Task: estimate the r²SCAN+rVV10 result for PdIBr in P21/c.
Answer: theoretical Kane energy at the minimum direct band gap 0.63 eV

Task: estimate the r²SCAN result for tetragonal ZnSiSb2 in I-42d.
Answer: theoretical Kane energy at the minimum direct band gap 5.45 eV and theoretical absorption onset offset E_onset − E_g 0.29 eV

Q: What does r²SCAN give for monoclinic W2Rb2O7 in P21/c?
A: The theoretical Kane energy at the minimum direct band gap is 0.00 eV.

Task: estimate the r²SCAN result for trigonal Cs2TeO3 in P-3.
Answer: theoretical Kane energy at the minimum direct band gap 0.25 eV

Task: estimate the r²SCAN result for monoclinic NbOBr2 in Cm (gap: HSE06, wavelength: 589, thickness: 500).
Answer: theoretical Kane energy at the minimum direct band gap 0.00 eV

Task: estimate the r²SCAN+rVV10 result for BaNb2WSe6 in P-62m.
Answer: theoretical Kane energy at the minimum direct band gap 2.89 eV and theoretical absorption onset offset E_onset − E_g 0.05 eV

Task: estimate the r²SCAN+rVV10 result for Cs2PdI4 in P4/mmm.
Answer: theoretical Kane energy at the minimum direct band gap 0.00 eV

Q: What does r²SCAN give for triclinic W2Hg2O7 in P-1?
A: The theoretical Kane energy at the minimum direct band gap is 1.77 eV.

Q: What does r²SCAN give for trigonal Tc2CdO7S in P3m1?
A: The theoretical Kane energy at the minimum direct band gap is 0.04 eV.

Q: What does r²SCAN give for cubic Ca3AsCl3 in Pm-3m (gap: G0W0, wavelength: 589, thickness: 500)?
A: The theoretical Kane energy at the minimum direct band gap is 2.16 eV.

Task: estimate the r²SCAN+rVV10 result for triclinic ZnP5S3 in P-1.
Answer: theoretical Kane energy at the minimum direct band gap 2.78 eV

Q: What does r²SCAN+rVV10 give for monoclinic Ca4SbCl5 in C2/m?
A: The theoretical Kane energy at the minimum direct band gap is 1.25 eV.

Q: What does r²SCAN give for tetragonal Ba2Na2Po2O in I4/mmm?
A: The theoretical Kane energy at the minimum direct band gap is 0.00 eV.

Q: What does r²SCAN+rVV10 give for CsInBr3 in Fm-3m?
A: The theoretical Kane energy at the minimum direct band gap is 2.76 eV.

Q: What does r²SCAN give for trigonal K3ICl4 in P-3m1?
A: The theoretical Kane energy at the minimum direct band gap is 0.00 eV.

Task: estimate the r²SCAN result for orthorhombic TiOBr2 in Imm2 (gap: HSE06, wavelength: 589, thickness: 500).
Answer: theoretical Kane energy at the minimum direct band gap 0.02 eV

Q: What does r²SCAN+rVV10 give for orthorhombic TcOF5 in Pna21?
A: The theoretical Kane energy at the minimum direct band gap is 0.01 eV.

Task: estimate the r²SCAN result for cubic Na3SBr in Pm-3m (gap: HSE06, wavelength: 589, thickness: 500).
Answer: theoretical Kane energy at the minimum direct band gap 5.11 eV

Q: What does r²SCAN give for monoclinic Rb3BN2 in C2/c (gap: HSE06, wavelength: 589, thickness: 500)?
A: The theoretical Kane energy at the minimum direct band gap is 0.00 eV.

Task: estimate the r²SCAN result for triclinic Hg7Sb2OF14 in P1.
Answer: theoretical Kane energy at the minimum direct band gap 1.43 eV

Task: estimate the r²SCAN result for rhombohedral Pd2KO3 in R-3m.
Answer: theoretical Kane energy at the minimum direct band gap 0.00 eV and theoretical absorption onset offset E_onset − E_g 0.32 eV

Task: estimate the r²SCAN result for tetragonal HfBaN2 in P4/nmm.
Answer: theoretical Kane energy at the minimum direct band gap 2.23 eV

Task: estimate the r²SCAN+rVV10 result for Mg6Al6Ge4S19 in Pm (gap: HSE06, wavelength: 589, thickness: 500).
Answer: theoretical Kane energy at the minimum direct band gap 0.59 eV

Task: estimate the r²SCAN+rVV10 result for hexagonal In3PO4 in P63.
Answer: theoretical Kane energy at the minimum direct band gap 4.54 eV